Relaxed structures from a DFT study of interstitial H near the interface of Al2O3 on Ge(001)

They can include metastable forms and reference structures, such as a clean host or a free molecule. Learned potentials proposed many of the starting structures, and made any amorphous part.

A periodic cell (Al52Ge96H5O90, net moment 1 μB), relaxed in r2SCAN:
243
Lattice="11.3521 0 0 0 11.3521 0 0.9681 0.4424 29.8057" pbc="T T T"
O 8.519 8.749 0.081
Ge 5.022 10.575 0.405
Ge 2.059 1.958 0.513
Ge 4.397 4.23 0.477
Ge 7.477 1.424 0.678
Ge 10.594 4.884 0.718
Ge 1.075 6.544 0.808
Ge 7.46 7.445 0.831
Ge 9.877 9.709 0.874
Ge 3.36 0.323 1.874
Ge 5.976 2.936 1.909
Ge 0.297 3.04 1.904
Ge 3.079 5.744 1.949
Ge 5.83 8.805 1.966
Ge 8.851 5.857 2.092
Ge 0.243 8.476 2.068
Ge 8.773 0.07 2.181
Ge 1.764 10.136 3.196
Ge 4.468 7.262 3.321
Ge 10.284 1.563 3.373
Ge 7.341 4.414 3.354
Ge 4.635 1.598 3.488
Ge 1.758 4.311 3.454
Ge 7.334 10.007 3.531
Ge 10.188 7.234 3.612
Ge 3.088 8.702 4.742
Ge 0.374 0.147 4.754
Ge 8.803 2.986 4.768
Ge 5.94 5.861 4.764
Ge 5.982 0.137 4.899
Ge 3.163 2.95 4.892
Ge 0.316 5.753 4.861
Ge 8.774 8.654 4.962
Ge 4.564 4.434 6.234
Ge 10.216 4.368 6.245
Ge 1.7 7.27 6.208
Ge 4.524 10.057 6.235
Ge 10.27 10.117 6.222
Ge 1.733 1.53 6.275
Ge 7.417 1.575 6.252
Ge 7.347 7.204 6.291
Ge 8.859 0.169 7.646
Ge 3.138 5.866 7.617
Ge 3.145 0.114 7.679
Ge 0.289 2.972 7.663
Ge 5.976 2.998 7.655
Ge 8.806 5.791 7.67
Ge 0.28 8.659 7.655
Ge 5.95 8.661 7.672
Ge 1.718 4.45 9.036
Ge 7.431 10.083 9.044
Ge 4.565 1.552 9.084
Ge 10.233 1.573 9.095
Ge 7.405 4.381 9.089
Ge 4.54 7.239 9.073
Ge 10.212 7.231 9.096
Ge 1.711 10.059 9.068
Ge 3.09 2.992 10.454
Ge 8.802 2.965 10.525
Ge 5.983 5.824 10.461
Ge 11.657 5.827 10.514
Ge 3.091 8.619 10.479
Ge 8.796 8.658 10.517
Ge 6.037 11.493 10.486
Ge 11.651 11.488 10.467
Ge 4.569 4.395 11.83
Ge 4.575 10.008 11.796
Ge 1.618 1.61 11.895
Ge 10.246 4.369 11.923
Ge 7.347 7.224 11.939
Ge 10.258 10.098 11.886
H 4.427 1.437 11.954
Ge 7.421 1.564 11.995
Ge 1.687 7.277 11.973
Ge 3.535 0.533 12.941
Ge 3.179 5.788 13.256
Ge 8.868 5.833 13.308
Ge 5.862 8.641 13.32
Ge 11.532 2.886 13.434
Ge 5.987 3.081 13.351
Ge 11.69 8.823 13.398
Ge 8.942 11.513 13.382
Ge 1.794 4.314 14.626
Ge 7.365 10.084 14.585
Ge 10.229 7.344 14.676
Ge 4.705 1.556 14.804
Ge 7.523 4.371 14.76
Ge 4.438 7.222 14.783
Ge 1.873 10.268 14.785
Ge 10.159 1.578 15.095
Ge 11.742 5.863 15.836
Ge 6.468 0.454 16.004
Ge 6.274 6.074 15.988
Ge 8.574 8.588 16.027
Ge 3.089 2.804 16.115
Ge 2.679 8.39 16.185
Ge 7.877 2.488 16.415
Ge 0.647 0.375 16.58
O 7.466 7.262 16.674
O 1.454 7.015 16.864
H 10.991 5.135 16.965
O 1.757 1.917 17.105
O 6.368 3.133 17.379
O 9.087 9.519 17.387
H 5.985 11.491 17.407
O 3.544 9.093 17.5
O 3.574 3.561 17.655
O 5.79 5.846 17.719
O 8.691 2.314 18.071
O 11.729 10.993 18.116
O 6.454 9.152 18.207
Al 5.231 4.234 18.403
Al 1.826 3.139 18.588
Al 0.974 6.739 18.615
Al 6.59 7.351 18.553
Al 4.76 9.16 18.7
O 1.664 5.068 18.837
Al 7.035 2.401 19.005
O 11.398 3.043 19
Al 8.343 9.368 18.995
O 5.765 1.265 19.227
O 1.26 8.304 19.225
O 10.732 6.19 19.346
O 8.131 7.573 19.394
Al 11.694 9.762 19.409
Al 9.858 2.207 19.55
O 5.051 7.663 19.588
O 6.588 3.949 19.727
O 4.352 4.775 19.838
O 10.053 9.154 19.843
O 4.441 10.384 19.936
Al 11.191 4.565 20.052
O 7.696 10.648 20.055
O 2.486 2.996 20.237
Al 6.009 11.276 20.225
Al 9.773 7.425 20.336
O 8.094 1.882 20.367
Al 2.697 4.911 20.355
O 10.248 0.683 20.564
O 9.759 3.725 20.701
O 1.347 10.685 20.717
Al 5.613 4.416 21.144
O 2.947 6.561 21.101
Al 3.085 10.465 21.102
O 1.048 4.955 21.307
Al 4.517 7.483 21.277
Al 8.529 11.651 21.365
Al 8.406 3.105 21.632
Al 11.603 0.432 21.665
O 5.644 6.112 21.712
O 11.157 7.373 21.729
O 8.765 6.961 21.823
Al 2.714 2.375 21.883
Al 1.386 6.609 21.94
O 3.441 0.641 22.029
O 3.503 8.978 22.012
O 6.258 11.514 21.999
O 4.562 3.285 22.07
O 6.236 8.502 22.118
O 0.954 1.886 22.332
O 7.253 4.198 22.348
Al 7.064 6.967 22.291
O 8.809 1.653 22.593
O 8.49 10.324 22.689
Al 4.902 0.591 23.073
Al 10.027 7.092 23.063
Al 6.752 9.854 23.123
O 11.255 10.879 23.166
O 2.569 3.239 23.504
O 1.709 6.707 23.602
Al 4.29 3.449 23.82
Al 3.843 9.055 23.767
O 5.103 10.366 23.877
O 7.39 6.428 23.961
Al 9.746 10.237 23.988
Al 0.889 2.683 24.058
Al 7.105 4.573 24.11
O 10.375 5.773 24.237
O 9.99 8.442 24.189
O 4.825 1.819 24.324
Al 8.857 1.821 24.305
O 10.284 2.883 24.443
O 4.435 7.586 24.385
O 5.3 4.761 24.531
O 7.365 2.751 24.59
O 2.576 10.005 24.643
Al 1.036 10.901 24.566
Al 12.123 5.913 24.732
O 7.134 9.107 24.847
O 9.014 11.554 25.015
O 1.309 1.221 25.06
O 0.869 4.228 25.188
Al 9.927 4.392 25.403
Al 4.901 6.332 25.439
Al 7.644 7.455 25.381
O 11.207 10.055 25.593
O 8.149 4.705 25.687
Al 10.716 8.243 25.951
Al 5.166 1.461 26.067
O 12.012 6.963 26.153
O 6.57 11.722 26.198
Al 7.295 3.235 26.348
Al 6.417 9.963 26.283
O 9.044 7.625 26.422
Al 3.237 10.132 26.367
O 3.717 0.563 26.462
O 6.338 6.874 26.474
O 2.763 3.081 26.656
O 3.768 5.866 26.717
Al 2.119 1.426 26.764
O 5.643 2.975 26.833
Al 8.385 11.667 26.756
O 8.501 2.139 26.935
Al 0.911 3.827 26.964
O 2.753 8.492 26.963
O 4.873 9.585 26.962
O 10.449 4.046 27.058
O 1.688 10.956 27.23
Al 2.144 6.818 27.272
O 7.91 9.947 27.338
Al 11.259 10.562 27.445
O 11.934 2.155 27.496
Al 3.472 4.331 27.607
O 9.978 11.733 27.593
O 10.713 8.894 27.667
Al 10.138 2.267 27.775
O 1.78 5.072 27.871
Al 8.981 8.654 27.956
Al 6.397 6.814 28.281
Al 3.884 8.602 28.432
O 6.242 5.175 28.869
O 8.003 7.444 28.906
H 5.545 10.531 28.858
O 2.611 1.35 28.985
O 2.555 7.313 28.972
Al 2.135 11.028 28.997
O 5.252 7.781 29.074
H 10.974 5.061 29.152
O 11.771 10.789 29.309
O 9.618 2.601 29.442
O 3.959 3.763 29.362
O 3.299 9.909 29.456
O 7.325 0.746 29.649

A periodic cell (Al52Ge96H5O90, net moment 1 μB), relaxed in r2SCAN:
243
Lattice="11.3521 0 0 0 11.3521 0 0.9681 0.4424 29.8057" pbc="T T T"
O 8.518 8.757 0.075
Ge 5.014 10.586 0.403
Ge 2.055 1.966 0.507
Ge 4.395 4.238 0.474
Ge 7.474 1.432 0.676
Ge 10.588 4.894 0.716
Ge 1.072 6.551 0.806
Ge 7.457 7.455 0.826
Ge 9.874 9.717 0.869
Ge 3.347 0.335 1.87
Ge 5.972 2.946 1.907
Ge 0.29 3.046 1.897
Ge 3.075 5.75 1.946
Ge 5.823 8.813 1.958
Ge 8.845 5.867 2.089
Ge 0.236 8.484 2.066
Ge 8.769 0.076 2.179
Ge 1.75 10.148 3.197
Ge 4.462 7.272 3.318
Ge 10.277 1.573 3.372
Ge 1.751 4.318 3.45
Ge 7.334 4.428 3.353
Ge 4.623 1.61 3.482
Ge 7.326 10.014 3.526
Ge 10.181 7.244 3.611
Ge 3.077 8.711 4.733
Ge 0.355 0.155 4.76
Ge 8.792 2.995 4.763
Ge 5.931 5.873 4.765
Ge 5.968 0.145 4.886
Ge 3.155 2.962 4.891
Ge 0.311 5.764 4.857
Ge 8.764 8.662 4.961
Ge 7.394 1.587 6.241
Ge 10.208 4.378 6.238
Ge 4.552 4.451 6.238
Ge 1.692 7.285 6.203
Ge 4.515 10.064 6.229
Ge 10.243 10.129 6.236
Ge 1.726 1.537 6.272
Ge 7.339 7.216 6.296
Ge 3.127 5.887 7.618
Ge 0.269 8.667 7.647
Ge 3.136 0.117 7.675
Ge 8.804 0.175 7.651
Ge 0.272 2.971 7.654
Ge 5.97 3.012 7.651
Ge 8.801 5.798 7.667
Ge 5.931 8.67 7.675
Ge 1.694 4.465 9.019
Ge 4.555 1.562 9.076
Ge 10.194 1.579 9.074
Ge 7.398 4.391 9.088
Ge 10.202 7.246 9.09
Ge 4.528 7.257 9.09
Ge 1.702 10.066 9.063
Ge 7.376 10.095 9.083
Ge 3.097 3.025 10.409
Ge 11.611 11.49 10.419
Ge 5.999 0.184 10.54
Ge 8.796 2.978 10.522
Ge 5.986 5.836 10.457
Ge 11.641 5.834 10.513
Ge 3.087 8.651 10.497
Ge 8.783 8.664 10.514
Ge 1.484 1.757 11.747
Ge 4.562 4.394 11.815
Ge 10.23 4.383 11.928
Ge 7.368 7.212 11.943
Ge 4.556 10.035 11.871
Ge 10.237 10.119 11.882
Ge 7.445 1.565 12.009
Ge 1.7 7.263 11.963
H 2.417 0.821 12.763
Ge 5.929 3.017 13.307
Ge 3.181 5.777 13.251
Ge 8.819 5.791 13.309
Ge 5.898 8.638 13.302
Ge 11.639 8.758 13.347
Ge 11.507 2.917 13.431
Ge 8.957 11.514 13.412
Ge 3.404 11.141 13.691
Ge 1.813 4.294 14.621
Ge 7.373 10.08 14.602
Ge 10.208 7.289 14.685
Ge 4.731 1.477 14.819
Ge 7.453 4.321 14.764
Ge 4.476 7.206 14.757
Ge 1.638 10.074 14.996
Ge 10.137 1.635 15.139
Ge 11.752 5.827 15.835
Ge 6.539 0.482 16.031
Ge 6.264 6.053 15.984
Ge 8.573 8.561 16.028
Ge 3.113 2.774 16.11
Ge 2.76 8.286 16.198
Ge 7.958 2.493 16.392
Ge 0.574 0.435 16.577
O 7.476 7.226 16.67
O 1.475 6.984 16.856
H 11.009 5.116 16.979
O 1.779 1.896 17.101
O 6.387 3.135 17.382
O 9.103 9.491 17.382
H 6.053 11.497 17.427
O 3.573 9.07 17.498
O 3.583 3.551 17.644
O 5.775 5.844 17.715
O 8.719 2.337 18.075
O 11.7 10.997 18.095
O 6.476 9.135 18.195
Al 5.251 4.221 18.398
Al 6.603 7.332 18.547
Al 1.845 3.133 18.584
Al 0.982 6.732 18.611
Al 4.787 9.155 18.701
O 1.678 5.062 18.836
Al 7.054 2.411 18.99
O 11.418 3.035 18.996
Al 8.347 9.357 18.99
O 5.773 1.283 19.233
O 1.259 8.309 19.191
O 10.745 6.182 19.346
O 8.142 7.56 19.391
Al 11.693 9.767 19.388
Al 9.873 2.205 19.55
O 5.071 7.66 19.59
O 6.614 3.956 19.733
O 4.367 4.763 19.832
O 10.058 9.15 19.841
O 4.457 10.385 19.926
O 7.701 10.645 20.045
Al 11.209 4.557 20.051
O 2.5 2.99 20.233
Al 6.019 11.289 20.223
Al 9.783 7.419 20.333
O 8.107 1.877 20.357
Al 2.713 4.906 20.352
O 10.259 0.677 20.561
O 9.777 3.719 20.701
O 1.357 10.684 20.698
Al 5.627 4.413 21.142
O 2.958 6.56 21.093
Al 3.096 10.464 21.09
O 1.065 4.947 21.307
Al 4.53 7.483 21.278
Al 8.539 11.649 21.356
Al 8.411 3.104 21.621
Al 11.617 0.426 21.658
O 5.653 6.108 21.713
O 11.17 7.366 21.725
O 8.776 6.96 21.82
Al 2.724 2.372 21.88
Al 1.4 6.601 21.938
O 3.45 0.638 22.022
O 3.512 8.979 22.005
O 6.267 11.513 21.997
O 4.571 3.285 22.068
O 6.244 8.498 22.115
O 0.965 1.881 22.327
O 7.265 4.198 22.347
Al 7.074 6.964 22.288
O 8.814 1.652 22.585
O 8.499 10.321 22.681
Al 4.91 0.59 23.069
Al 10.038 7.091 23.059
Al 6.76 9.853 23.117
O 11.266 10.875 23.16
O 2.577 3.237 23.501
O 1.722 6.7 23.601
Al 4.298 3.449 23.817
Al 3.849 9.056 23.761
O 5.11 10.365 23.872
O 7.397 6.427 23.958
Al 9.754 10.236 23.98
Al 0.896 2.681 24.054
Al 7.113 4.572 24.107
O 10.383 5.772 24.233
O 10 8.442 24.183
O 4.83 1.818 24.32
Al 8.863 1.82 24.297
O 10.291 2.882 24.437
O 4.441 7.587 24.379
O 5.307 4.761 24.529
O 7.372 2.749 24.586
O 2.584 10.006 24.639
Al 1.043 10.901 24.563
Al 12.13 5.912 24.73
O 7.141 9.108 24.842
O 9.022 11.553 25.007
O 1.315 1.221 25.058
O 0.874 4.226 25.185
Al 9.934 4.391 25.398
Al 4.905 6.333 25.435
Al 7.65 7.456 25.378
O 11.214 10.056 25.59
O 8.156 4.704 25.683
Al 10.722 8.245 25.947
Al 5.173 1.461 26.063
O 12.018 6.966 26.148
O 6.576 11.722 26.191
Al 7.301 3.234 26.343
Al 6.422 9.963 26.277
O 9.05 7.627 26.418
Al 3.243 10.133 26.364
O 3.722 0.565 26.459
O 6.342 6.876 26.471
O 2.766 3.083 26.655
O 3.772 5.869 26.713
Al 8.391 11.667 26.748
Al 2.124 1.428 26.764
O 5.65 2.974 26.829
O 8.507 2.138 26.931
Al 0.915 3.827 26.962
O 2.758 8.495 26.961
O 4.878 9.587 26.96
O 10.453 4.046 27.054
O 1.694 10.957 27.228
Al 2.147 6.821 27.269
O 7.914 9.949 27.333
Al 11.265 10.563 27.441
O 11.938 2.156 27.494
Al 3.473 4.336 27.604
O 9.983 11.733 27.588
O 10.718 8.895 27.664
Al 10.142 2.267 27.773
O 1.782 5.075 27.868
Al 8.986 8.657 27.952
Al 6.399 6.818 28.277
Al 3.887 8.605 28.431
O 6.243 5.18 28.867
O 8.005 7.449 28.901
H 5.54 10.547 28.854
O 2.616 1.354 28.978
O 2.555 7.317 28.97
Al 2.139 11.032 28.996
H 10.971 5.07 29.149
O 5.254 7.783 29.073
O 11.773 10.794 29.306
O 9.619 2.603 29.439
O 3.958 3.771 29.357
O 3.301 9.911 29.455
O 7.319 0.757 29.65

A periodic cell (Al52Ge96H5O90, charge +1), relaxed in r2SCAN:
243
Lattice="11.3521 0 0 0 11.3521 0 0.9681 0.4424 29.8057" pbc="T T T"
O 8.523 8.75 0.083
Ge 5.022 10.572 0.405
Ge 2.066 1.957 0.512
Ge 4.402 4.23 0.469
Ge 7.482 1.423 0.675
Ge 10.599 4.879 0.714
Ge 1.08 6.54 0.801
Ge 7.465 7.444 0.824
Ge 9.882 9.709 0.867
Ge 3.363 0.32 1.878
Ge 5.984 2.939 1.902
Ge 0.305 3.039 1.903
Ge 3.087 5.744 1.939
Ge 5.836 8.802 1.962
Ge 8.86 5.856 2.089
Ge 0.249 8.474 2.059
Ge 8.781 0.069 2.176
Ge 1.766 10.123 3.202
Ge 4.476 7.258 3.317
Ge 10.294 1.558 3.371
Ge 1.772 4.309 3.447
Ge 7.351 4.412 3.354
Ge 4.648 1.598 3.482
Ge 7.343 10.004 3.524
Ge 10.2 7.233 3.608
Ge 3.094 8.686 4.746
Ge 0.374 0.139 4.758
Ge 8.816 2.981 4.766
Ge 5.947 5.859 4.761
Ge 5.998 0.138 4.89
Ge 3.176 2.947 4.885
Ge 0.332 5.75 4.852
Ge 8.784 8.652 4.954
Ge 4.574 4.43 6.233
Ge 10.237 4.364 6.236
Ge 1.712 7.246 6.223
Ge 4.533 10.061 6.216
Ge 10.266 10.109 6.234
Ge 1.75 1.521 6.265
Ge 7.434 1.569 6.255
Ge 7.36 7.204 6.284
Ge 0.305 2.956 7.649
Ge 5.995 2.997 7.646
Ge 3.147 5.833 7.643
Ge 0.29 8.65 7.649
Ge 5.953 8.669 7.647
Ge 8.857 0.161 7.673
Ge 8.83 5.789 7.651
Ge 3.156 11.454 7.672
Ge 4.578 1.551 9.068
Ge 10.27 1.562 9.098
Ge 1.724 4.397 9.069
Ge 7.434 4.379 9.068
Ge 10.225 7.224 9.089
Ge 4.548 7.259 9.053
Ge 1.72 10.052 9.061
Ge 7.4 10.076 9.067
Ge 6.031 5.866 10.401
Ge 6.005 0.157 10.509
Ge 3.114 2.927 10.488
Ge 8.844 2.971 10.501
Ge 11.667 5.812 10.514
Ge 3.109 8.631 10.472
Ge 8.802 8.654 10.503
Ge 0.348 11.488 10.477
Ge 4.578 4.45 11.734
Ge 4.524 10.058 11.846
Ge 10.279 4.347 11.933
Ge 7.372 7.225 11.932
Ge 10.255 10.107 11.859
Ge 1.699 1.524 11.992
Ge 7.499 1.515 11.956
Ge 1.715 7.259 11.954
Ge 6.188 3.239 13.108
Ge 3.211 5.781 13.239
Ge 8.867 5.804 13.296
Ge 5.882 8.663 13.286
Ge 11.623 8.74 13.33
Ge 11.569 2.861 13.45
Ge 3.084 11.345 13.357
Ge 8.992 11.503 13.404
H 4.942 2.448 13.938
Ge 1.843 4.298 14.609
Ge 7.396 10.067 14.567
Ge 4.469 7.23 14.749
Ge 10.22 7.293 14.697
Ge 7.511 4.387 14.811
Ge 1.587 10.13 14.927
Ge 4.494 1.195 14.955
Ge 10.116 1.644 15.143
Ge 11.801 5.854 15.826
Ge 6.541 0.456 15.992
Ge 6.248 6.092 15.989
Ge 8.575 8.57 16.032
Ge 3.062 2.77 16.145
Ge 2.754 8.358 16.16
Ge 7.918 2.508 16.385
Ge 11.877 0.446 16.581
O 7.47 7.249 16.668
O 1.5 7.041 16.832
H 11.071 5.137 16.975
O 1.709 1.933 17.113
O 6.375 3.147 17.355
O 3.576 9.152 17.445
O 9.083 9.527 17.372
H 6.069 11.546 17.419
O 3.577 3.538 17.655
O 5.77 5.858 17.713
O 8.691 2.322 18.056
O 11.69 10.994 18.088
O 6.453 9.156 18.189
Al 5.233 4.234 18.399
Al 1.801 3.159 18.601
Al 0.986 6.75 18.603
Al 6.578 7.359 18.561
Al 4.76 9.18 18.688
O 1.683 5.084 18.808
Al 7.035 2.402 18.979
O 11.378 3.068 19.002
Al 8.347 9.373 18.99
O 5.783 1.234 19.159
O 1.268 8.328 19.177
O 10.737 6.204 19.329
O 8.128 7.579 19.383
Al 11.69 9.775 19.394
Al 9.844 2.217 19.559
O 5.034 7.68 19.573
O 6.572 3.937 19.718
O 4.348 4.784 19.825
O 10.054 9.157 19.827
O 4.434 10.398 19.923
O 7.695 10.648 20.047
Al 11.162 4.581 20.061
O 2.477 3.01 20.233
Al 6.01 11.281 20.212
Al 2.695 4.924 20.345
Al 9.773 7.433 20.332
O 8.083 1.887 20.352
O 10.239 0.692 20.559
O 9.734 3.739 20.701
O 1.341 10.697 20.696
Al 5.605 4.423 21.14
O 2.939 6.576 21.086
Al 3.08 10.478 21.094
O 1.042 4.969 21.287
Al 4.511 7.499 21.272
Al 8.514 11.656 21.366
Al 8.381 3.109 21.628
Al 11.597 0.439 21.659
O 5.641 6.125 21.69
O 11.153 7.38 21.717
O 8.762 6.966 21.812
Al 2.705 2.386 21.881
Al 1.383 6.617 21.935
O 3.436 0.653 22.017
O 3.497 8.99 22.001
O 6.257 11.539 21.977
O 4.545 3.298 22.061
O 6.232 8.511 22.105
O 0.946 1.895 22.322
O 7.229 4.204 22.34
Al 7.059 6.975 22.284
O 8.793 1.661 22.585
O 8.482 10.329 22.685
Al 4.902 0.605 23.059
Al 10.022 7.097 23.057
Al 6.75 9.854 23.125
O 11.252 10.882 23.156
O 2.558 3.248 23.5
O 1.707 6.707 23.596
Al 4.28 3.459 23.816
Al 3.84 9.066 23.758
O 5.103 10.377 23.857
O 7.385 6.434 23.951
Al 9.744 10.242 23.984
Al 0.878 2.689 24.054
Al 7.097 4.579 24.106
O 10.372 5.778 24.228
O 9.986 8.447 24.18
O 4.82 1.829 24.314
Al 8.85 1.828 24.3
O 10.278 2.889 24.434
O 4.434 7.596 24.372
O 5.292 4.771 24.522
O 7.361 2.759 24.585
O 2.575 10.011 24.636
Al 1.033 10.904 24.558
Al 12.119 5.917 24.727
O 7.127 9.111 24.843
O 1.303 1.225 25.05
O 9.011 11.561 25.007
O 0.861 4.233 25.185
Al 9.924 4.398 25.399
Al 4.894 6.342 25.432
Al 7.64 7.458 25.376
O 11.202 10.06 25.584
O 8.145 4.714 25.681
Al 10.714 8.248 25.945
Al 5.162 1.468 26.058
O 12.01 6.968 26.148
O 6.566 11.728 26.192
Al 7.291 3.243 26.344
Al 6.414 9.968 26.282
O 9.041 7.63 26.415
Al 3.234 10.136 26.362
O 3.713 0.568 26.453
O 6.333 6.88 26.469
O 2.761 3.084 26.646
Al 2.115 1.431 26.749
O 3.765 5.871 26.71
Al 8.382 11.674 26.749
O 5.637 2.984 26.826
O 8.496 2.145 26.933
Al 0.909 3.831 26.962
O 2.752 8.497 26.96
O 4.87 9.592 26.963
O 10.445 4.049 27.055
O 1.686 10.961 27.224
Al 2.143 6.82 27.267
O 7.907 9.954 27.335
Al 11.257 10.568 27.437
O 11.934 2.158 27.49
Al 3.475 4.332 27.597
O 9.976 11.738 27.586
O 10.709 8.9 27.661
Al 10.137 2.271 27.769
O 1.782 5.073 27.87
Al 8.979 8.659 27.947
Al 6.395 6.819 28.275
Al 3.884 8.608 28.429
O 6.246 5.179 28.864
O 8.003 7.449 28.902
H 5.545 10.529 28.858
O 2.613 1.353 28.987
O 2.555 7.316 28.968
Al 2.135 11.032 28.99
O 5.251 7.784 29.075
H 10.973 5.048 29.152
O 11.77 10.793 29.304
O 9.623 2.6 29.44
O 3.964 3.763 29.361
O 3.296 9.912 29.457
O 7.324 0.746 29.656
